rhombohedral ordered Sc<sub>0.5</sub>In<sub>0.5</sub>N (#166), (11-20) slab, t<sub>film</sub> = 9.8 Å by GGA-PBEsol => calculated band gap 0.47 eV